Computed values

silicon monovacancy near the interface of Si₃N₄ with the (111) face of silicon, 4-fold Si-coordinated site in Si, 3.7 Å away from interface 1, E_F = E_V(Si), μ from elemental Si by HSE (remark: one site in one model; the defect moves or rebonds away from this site; not checked against measurements) => formation energy, charge state +1 2.54 eV, formation energy, charge state 0 1.80 eV, formation energy, charge state -1 2.72 eV, formation energy, charge state -2 4.15 eV
Ga-Zn-O in the amorphous phase (Ga:Zn at. ratio 2:1), O atom (bonded to 3 Ga; to 3 Ga and 1 Zn without the defect; 3.05 Å from the defect) at an O vacancy holding one H (charge -1; as H on metal; the missing O was bonded to 2 Ga and 1 Zn; nearest metals Ga at 1.7 Å, Zn at 2.0 Å, Ga at 2.5 Å, Zn at 3.0 Å and Ga at 3.1 Å) by LAK on r2SCAN geometries (remark: such values missed their lab check; a learned potential made the glass; metals trap two of the electrons) => ¹⁷O NMR quadrupolar coupling parameter C_Q 4.36 MHz
an N vacancy with added 2 F near the interface of Al2SiO5 on GaN(0001), 1.5 Å into the GaN from interface 1, the Ga face, (0001), of GaN against Al2SiO5 by HISS (remark: one site in one model; not checked against measurements) => E_bind (positive = bound) referenced to 2 F atoms in vacuum, E_F = E_C of GaN 8.30 eV
wurtzite gallium mononitride, Fe(Ga)-V(N) pair, overall spin moment 4 μB when the defect charge is +2, 5 μB when it is +1 by HSE (remark: such barriers missed their lab check, and real ones can be far lower) => nonradiative electron capture barrier in the Marcus approximation, charge state +2 before capture 0.56 eV, height of the crossing point above the initial-state minimum in the configuration coordinate diagram, hole capture at q = +1 0.01 eV, non-radiative hole-capture barrier by Marcus theory, starting from charge state +1 0.02 eV
amorphous InGaZnO4 of low density (5.53 g/cm³), Zn atom (bonded to 2 O; to 3 O without the defect; 1.39 Å from the defect) at an O vacancy with one H 3.2 Å away (charge -1; as H on metal; the missing O was bonded to 3 In and 1 Ga; the metals nearest to the vacant site are Zn at 1.4 Å, In at 1.8 Å, In at 2.3 Å, Ga at 3.0 Å and Ga at 3.5 Å) by r²SCAN (remark: such values missed their lab check; a learned potential made the glass; metals trap two of the electrons, and in HSE06 such forms are almost never as stable as charge +1; includes a lasting rearrangement of the glass) => ⁶⁷Zn C_Q 30.3 MHz, electric field gradient asymmetry parameter 0.50
InF₃(011̄2), ligand transfer F* + GeCl4 → Cl* + GeFCl3, which hands Cl to a top In atom (originally bonded to 6 F), surface unit cell of 1.17 nm² by rev-vdW-DF2//r2SCAN+rVV10 (remark: not checked against measurements) => ΔE of the deepest bound state found vs. the separated reactants -0.76 eV, reaction energy from the strongest-bound state located to the separated products 0.53 eV
AlH(CH₃)₂Cl* → AlH(CH₃)₂* + Cl* step on a η2-CuAl(001) slab with Al/Cu termination, Miller indices referred to axes b < c < a by rev-vdW-DF2 (remark: this method missed its lab check) => activation energy from the adsorbed reactant 0.23 eV
protolytic elimination of HCl from MoCl₄ + HBr to form MoBrCl₃ in the gas phase by ωB97M-V//ωB97X-D3(BJ) (remark: this method missed its lab check on activation energies) => enthalpy barrier at 298 K with respect to the free reactants on the triplet potential energy surface 52.2 kJ mol⁻¹
C-type yttrium(III) oxide, Al(Y)-Hᵢ pair, defect charge +1, Y site with CN = 6, host d(Y–O) = 2.25–2.33 Å by r²SCAN (remark: such values missed their lab check) => initial-state contribution to the O 1s XPS binding-energy shift from the pristine crystal, averaged over 2 atoms 3.8 Å from the defect centre 0.28 eV, O 1s binding energy shift relative to defect-free bulk in the initial-state approximation (single atom 4.3 Å from the defect centre) 0.23 eV
surface reaction NiI(ads) → Ni(ads) + I(ads) on Al-terminated NiAl(100) by harmonic transition-state theory on r2SCAN+rVV10//rev-vdW-DF2 (remark: the same calculation in rev-vdW-DF2 missed its lab check on barriers) => log₁₀ of the forward rate constant k_f (s⁻¹) at 200 °C 8.2, log₁₀ of the forward rate constant k_f (s⁻¹) at 300 °C 8.9, log₁₀ of the forward rate constant k_f (s⁻¹) at 400 °C 9.4, log10 of the reverse reaction rate per site in s⁻¹ at unit coverages and 300 °C 10.5
bare θ-TaN(0001), ending in Ta, ordered monolayer of the amine C10H6F17N (R-NH2 → RNH2*, R = 1H,1H,2H,2H-perfluorodecyl), 3.36 molecules per nm², 1 per cell by optB88-vdW on rev-vdW-DF2 geometries (remark: not checked against measurements; the uncoated surface has a lower, rebuilt form) => average reaction energy per adsorbate (uncoated surface and gas as reference, negative = favourable) -2.39 eV
Al diffusion along the bcc-Mo Σ13 (431)[1̄11] symmetrical tilt grain boundary by r²SCAN (remark: this method missed its lab check) => [1̄11] diffusion activation energy, migration plus any defect formation 2.54 eV, [25̄7] diffusion activation energy, migration plus any defect formation 2.98 eV, minimum activation energy over directions, referenced to bulk diffusion -1.91 eV, Q_gb − Q_v + E_seg (minimum over directions, E_seg < 0 for segregation) -2.06 eV